Simulation summary

[r2SCAN] Hf₂O₉Pb₃Zr (Pmm2), lattice fixed to that of Pb₃ZrTi₂O₉: mean nearest-neighbour (NN) spacing = 2.090 Å, ⟨d⟩ from the Hf site to its 5 NNs = 2.006 Å
[r2SCAN] HgMgTe₃Zn (Imm2), (001) biaxial strain, ε∥ = +2%, ε⊥ = 0: mean nearest-neighbour (NN) spacing = 2.774 Å, shortest Hg nearest-neighbour distance = 2.862 Å, distance from mercury to the furthest atom in its first coordination sphere = 2.873 Å
[PBEsol] CsNa3S2 (C2/m), on the lattice of CsAg3S2: mean nearest-neighbour (NN) spacing = 2.691 Å, average first-shell bond length around the Na site = 2.864 Å
[PBEsol] As₆Ga₅In (Pmm2), [001], [100] shear strain component = +4.5%: mean nearest-neighbour (NN) spacing = 2.453 Å, shortest As nearest-neighbour distance = 2.436 Å, distance from arsenic to the furthest atom in its first coordination sphere = 2.615 Å